CaMgSi (space group F-43m, no. 216) was studied in r²SCAN shifted to the HSE06 gap, where its refractive index at long wavelengths equals 3.29, its electronic permittivity equals 10.9, its refractive index at 589 nm equals 4.18, its onset of direct absorption at 1 per μm equals 1.69 eV, its calculated onset above band gap equals 0.61 eV and its onset of direct absorption at 10 per μm equals 1.80 eV.